When Pb15CrTe16 (Im-3m) is calculated with hybrid DFT (HSE06), the calculated band gap is 0.00 eV.